Simulation summary

Compound  Theory  Remark  Nearest-neighbour distance to Ag at the saddle point for the most facile hop [Å]  Elevation above the unadsorbed surface's outermost atom at the activated state of the easiest hop [Å]  net Bader charge at the saddle point of the lowest-energy hopping path [e]  Hirshfeld spin moment (absolute value) of the diffusing adatom at the top of the lowest hopping barrier [μB]
a single Ir adatom on Ag(110)  r2SCAN+rVV10  functionals disagree on its spin  2.56  0.67  -0.41  0.73